{"formula": "zinc-blende ZnS", "case": "sulfur divacancy (VS–VS), charge +2, atom: S with 4 Zn at 2.26 to 2.42 Å, 3.8 Å from the defect", "xc": "r2SCAN ΔSCF", "remark": "such values missed their lab check, which had only other elements", "change in sulfur 2p binding energy from its perfect-crystal value [eV]": 1.06, "initial-state contribution to the S 2p core-level shift relative to the perfect crystal [eV]": 1.08, "ΔE_B(S 2p) due to final-state effects (vs. the pristine host) [eV]": -0.02}
{"formula": "amorphous HfO2 on monolayer WS2", "case": "S atom (bonded to 3 W at 2.36 to 2.37 Å; 3.2 Å from the defect's centre; 1.4 Å into the monolayer WS2 from the other interface) at an S vacancy (charge 0; 1.5 Å into the monolayer WS2 from the interface) in a stack", "xc": "HSE06 ΔSCF on HSE06+D3(BJ) geometries", "remark": "atoms' shifts narrowly missed their lab check; one small model of the interface", "S 2p XPS shift relative to the mean line of pristine monolayer WS2 [eV]": -0.18}